{"formula": "Si", "sg": "Fd-3m", "case": "La_i at the 90° Shockley partial, Burgers vector 1/6⟨112⟩, line along ⟨110⟩, glide plane (111), core structure: glide set, with the single-period reconstruction, one defect per 15.4 Å of line", "xc": "r2SCAN meta-GGA", "nearest-neighbor distance of La in bulk, q = +1 [Å]": 2.91, "net charge on the lanthanum atom from Löwdin population analysis, for the bulk defect with total charge +1 [e]": 0.60}
{"formula": "bond scission in a free Cr(CO)4(OH2) molecule to form Cr(CO)4 and H2O", "xc": "ωB97M-V//ωB97X-D3(BJ)", "remark": "not checked against measurements", "bond dissociation energy D_0 [eV]": 0.98}
{"formula": "hydrogen-passivated (2×1) reconstruction of the germanium (001) surface, outside the reaction site", "case": "reaction F* + H* → HF(g) (recombinative desorption) at facing atoms of two dimer rows (Ge-F and Ge-H), 2.56 nm² supercell", "xc": "RPBE//r²SCAN+rVV10", "remark": "not checked against measurements; a state with two lone dangling bonds may have a lower, spin-polarized form", "overall reaction energy, products separated [eV]": 1.64, "reaction energy to the adsorbed products, before desorption [eV]": 1.40, "desorption energy of the volatile product [eV]": 0.25}
{"formula": "β-Si3N4", "case": "hydrogen–vacancy defect pair (H(i)–V(Si)), total spin moment of 1 μB in the -2 charge state and 0 μB in the -3 charge state", "xc": "DD-r²SCAN", "remark": "one charge is never the lowest (negative U); such values missed their lab check", "vertical transition energy for radiative electron capture, initial charge state -2 [eV]": 3.05, "vertical photoionization energy for electron emission from charge state -3 [eV]": 4.86, "Eem for hole capture at q = -3 (vertical, if radiative) [eV]": 2.09, "vertical absorption energy for exciting a valence band electron to the defect at charge -2 [eV]": 3.91}